Simulation summary

orthorhombic Sr₂OIBr (Ima2) ((100) plane strained biaxially by +0.75%) was studied in DFT-r2SCAN, where its a equals 6.343 angstrom, its lattice parameter b equals 12.60 angstrom, its cell parameter along the c axis equals 7.649 angstrom, its crystallographic density Dx equals 4.325 g cm⁻³, its mean nearest-neighbor separation equals 2.730 angstrom and its min. Br–1NN distance equals 3.167 angstrom.
monoclinic AuAlS₂ (P2/c) was studied in DD-PBE0, where its computed VBM–CBM gap equals 1.3 eV.